compound	system	theory	remark	result
neutral Si–N hydrolysis of SiF3-NHSiH3 (Si3N4 cluster model) in water	in water alone, 1 additional explicit solvent water, associative mechanism	r²SCAN-D4/SMD//B3LYP-D4	this method missed its lab check	Gibbs free energy of the reactant complex relative to the separated reactants at 25 °C 14.3 kJ mol⁻¹; Gibbs free energy of the first transition state (Si-O bond formation) relative to the separated reactants at 25 °C 18.3 kJ mol⁻¹; ΔG of the first intermediate (adduct) vs. separated reactants at 25 °C 8.0 kJ mol⁻¹; ΔG‡ of TS2 (2 H transfers) measured from the separated reactants at 25 °C 47.9 kJ mol⁻¹; Gibbs free energy of the second intermediate (adduct) relative to the separated reactants at 25 °C -24.4 kJ mol⁻¹; product-complex free energy at 25 °C, referenced to the free reactants -49.2 kJ mol⁻¹
aqueous cleavage of the Ge-Ge bond of Ge(GeH3)(OH)2-GeH3 (a cluster model of germanium) by HF with HCl	3 extra explicit H2O, [preassociated etchant] = 1 M, associative mechanism	ωB97M-V/SMD//B3LYP-D4	this method missed its lab check	Gibbs free energy of the reactant complex relative to the separated reactants at 25 °C -2.2 kJ mol⁻¹
acidic Ge–O hydrolysis (cluster: Ge(OGeH3)2(OH)-OGeH3, model for: GeO2, etchant: aq. H3O⁺)	microsolvated by 3 extra waters, 1 mol/L etchant, associative route	ωB97M-V/SMD//B3LYP-D4	this method missed its lab check; probably too high, as the hydronium must stay beside the bond	Gibbs free energy of the reactant complex relative to the separated reactants at 25 °C 20.3 kJ mol⁻¹; free energy of TS1 (Ge–O formation with H transfer) relative to the isolated reactants at 25 °C 41.0 kJ mol⁻¹; ΔG of the first intermediate (adduct) vs. separated reactants at 25 °C 32.5 kJ mol⁻¹; Gibbs free energy of the second intermediate (adduct) relative to the separated reactants at 25 °C 34.1 kJ mol⁻¹; relative Gibbs energy of intermediate 3 (adduct, 25 °C, separated reactants = 0) 50.5 kJ mol⁻¹; G(INT4, adduct) − G(separated reactants) at 25 °C 44.8 kJ mol⁻¹
Ti-N bond rupture in aqueous solution for the cluster TiF3-NHTi(OH)3 (model of the oxidized Ti nitride surface) attacked by HO2⁻ with its O-O bond left intact	3 additional explicit waters, etchant concentration 1 mol/L, via initial coordination of the entering group to the metal	PBE0-D3(BJ)/SMD//B3LYP-D4	this method missed its lab check; includes the metal's uptake of water; the metal may hold too few waters; forms with a further bridge, which can be much lower, were left out	Gibbs free energy of the reactant complex relative to the separated reactants at 25 °C -117.4 kJ mol⁻¹; Gibbs free energy of the first transition state (Ti-O bond formation) relative to the separated reactants at 25 °C -95.0 kJ mol⁻¹; Gibbs free energy of the first intermediate (bond intact, new non-water ligand on the metal) relative to the separated reactants at 25 °C -107.7 kJ mol⁻¹; relative free energy of the second transition structure (H transfer) at 25 °C, with the sum of the isolated reactants set to zero -106.2 kJ mol⁻¹; G(INT2) − G(separated reactants) at 25 °C (bond intact, new non-aqua ligand on the metal) -120.3 kJ mol⁻¹; TS3 Gibbs energy vs. free reactants (2 H transfers, 25 °C) -133.6 kJ mol⁻¹
the aqueous cleavage of the Si-O bond of Si(OH)2-O in the ring Si(OH)2O(SiH2O)2 (a cluster model of strained SiO2) by water (helped by H3PO4)	3 further explicit waters, etchant at 1 mol/L, associative path	PBE0-D3(BJ)/SMD//B3LYP-D4	this method missed its lab check	Gibbs free energy of the reactant complex relative to the separated reactants at 25 °C 11.9 kJ mol⁻¹; ΔG of the first intermediate (adduct) vs. separated reactants at 25 °C 49.8 kJ mol⁻¹
the aqueous cleavage of the In-P bond of In(OH)2(H2O)-PH2 (a cluster model of InP) by acid hydrolysis with H3O⁺	1 further explicit water, etchant at 1 mol/L, hydrolysis	DLPNO-CCSD(T)/CBS//B3LYP-D4 plus ωB97M-V/SMD solvation	this method missed its lab check; includes the metal's uptake of water; the metal may hold too few waters; with so few waters the separated reactants lie too high, so the etchant seems too reactive	Gibbs free energy of the reactant complex relative to the separated reactants at 25 °C -57.5 kJ mol⁻¹; TS1 free energy relative to the separate reactants at 25 °C (2 H transfers) 53.3 kJ mol⁻¹; Gibbs free energy of the intermediate (bond intact, no new ligand other than water on the metal) relative to the separated reactants at 25 °C -27.3 kJ mol⁻¹; Gibbs energy at 25 °C of the second transition state, where the indium–phosphorus bond breaks, referenced to infinitely separated reactants -9.5 kJ mol⁻¹; product-complex free energy at 25 °C, referenced to the free reactants -14.0 kJ mol⁻¹
the aqueous cleavage of the Si-Ge bond of Si(GeH3)2(OH)-GeH3 (a cluster model of SiGe) by acid hydrolysis with H3O⁺	3 further explicit waters, etchant at 1 mol/L, direct path with no adduct	PBE0-D3(BJ)/SMD//B3LYP-D4	this method missed its lab check; probably too high, as the hydronium must stay beside the bond	Gibbs free energy of the reactant complex relative to the separated reactants at 25 °C 23.7 kJ mol⁻¹; free energy of activation for the first step (Si–O bond formation with Si–Ge bond scission and H transfer) measured from the separated reactants at 25 °C 140.3 kJ mol⁻¹; G_rel of the intermediate after bond scission and attachment of a new group to the center (25 °C, reference: separated reactants) 120.3 kJ mol⁻¹; ΔG‡ of TS2 (3 H transfers) measured from the separated reactants at 25 °C 120.5 kJ mol⁻¹; product-complex free energy at 25 °C, referenced to the free reactants -25.4 kJ mol⁻¹
aqueous NH3-assisted hydrolysis of the Si-O bond of Si(OH)2-O in the ring Si(OH)2O(SiH2O)4 (a cluster model of SiO2)	microsolvated by 3 extra waters, 1 mol/L etchant, associative route	ωB97M-V/SMD//B3LYP-D4	this method missed its lab check	Gibbs free energy of the reactant complex relative to the separated reactants at 25 °C 5.0 kJ mol⁻¹; free energy of TS1 (Si–O formation with H transfer) relative to the isolated reactants at 25 °C 44.5 kJ mol⁻¹; Gibbs free energy of the intermediate (adduct) relative to the separated reactants at 25 °C 34.9 kJ mol⁻¹; Gibbs energy at 25 °C of the second transition state, where the silicon–oxygen bond breaks, referenced to infinitely separated reactants 55.6 kJ mol⁻¹; product-complex free energy at 25 °C, referenced to the free reactants 16.5 kJ mol⁻¹